Computed values

When tricarbonyl(trimethylenemethane)ruthenium adsorbed on a full inhibitor layer of 1,3-diisopropylimidazol-2-ylidene (bound by IiPr → C9H15N2* + ½ H2; 1.7 per nm²) on clean TiN(100) surface (1.78 nm² cell) is calculated with optB88-vdW//r2SCAN+rVV10 (remark: not checked against measurements; its electronic state is in doubt), the molecular adsorption energy, E(surface + molecule) − E(surface) − E(molecule) is -0.97 eV.
When trimethylindium adsorbed on a full inhibitor layer of (dimethylamino)trimethylsilane (bound by SiMe3(NMe2) + H* → SiC3H9* + C2H7N; 2.5 per nm²), less one molecule per cell, on amorphous HfO2 with 6.7 OH per nm² (1.19 nm² cell) is calculated with r2SCAN+rVV10 (remark: not checked against measurements; one patch of a glass that a learned potential made), the molecular adsorption energy, E(surface + molecule) − E(surface) − E(molecule) is -1.25 eV.
When bis(diethylamino)silane adsorbed on a full inhibitor layer of aniline (bound by aniline → C6H6N* + ½ H2; 2.7 per nm²) on pristine W(110) (1.48 nm² cell) is calculated with rev-vdW-DF2//r2SCAN+rVV10 (remark: not checked against measurements), the molecular adsorption energy, E(surface + molecule) − E(surface) − E(molecule) is -0.76 eV.
We ran r2SCAN+rVV10 on tetrakis(ethylmethylamido)hafnium adsorbed on amorphous SiO2 with 4.1 Si-CH3 groups/nm² (1.45 nm² cell) (remark: not checked against measurements; one patch of a glass that a learned potential made; the slab may have a lower form) and found that its molecular adsorption energy, E(surface + molecule) − E(surface) − E(molecule) is -0.86 eV.
When tricarbonyl(trimethylenemethane)ruthenium adsorbed on a full inhibitor layer of 1,3-diisopropylimidazol-2-ylidene (bound by IiPr → C9H15N2* + ½ H2; 1.9 per nm²), less one molecule per cell, on pristine Ru(0001) (1.57 nm² cell) is calculated with optB88-vdW//r2SCAN+rVV10 (remark: not checked against measurements), the molecular adsorption energy, E(surface + molecule) − E(surface) − E(molecule) is -3.16 eV.
We ran optB88-vdW//r2SCAN+rVV10 on (1-ethyl-1,4-cyclohexadiene)(ethylbenzene)ruthenium adsorbed on a full inhibitor layer of acetic acid (bound by AcOH → C2H3O2* + ½ H2; 6.7 per nm²) on pristine Cu(111) (1.48 nm² cell) (remark: not checked against measurements) and found that its molecular adsorption energy, E(surface + molecule) − E(surface) − E(molecule) is -0.78 eV.
When MoO2Cl2 adsorbed on a full inhibitor layer of tris(dimethylamino)(methyl)silane (bound by SiMe(NMe2)3 → SiC5H15N2* + C2H6N*; 1.3 per nm²), less one molecule per cell, on bare Mo(110) (1.54 nm² cell) is calculated with optB88-vdW//r2SCAN+rVV10 (remark: not checked against measurements), the molecular adsorption energy, E(surface + molecule) − E(surface) − E(molecule) is -4.95 eV.
We ran ωB97M-V//r2SCAN+rVV10 on bis(acetylacetonato)dicarbonylruthenium adsorbed on amorphous Si3N4 with 4.3 NH2 and 4.3 NH per nm² (2.33 nm² cell) (remark: not checked against measurements; one patch of a glass that a learned potential made; the slab has a lower form) and found that its molecular adsorption energy, E(surface + molecule) − E(surface) − E(molecule) is -1.18 eV.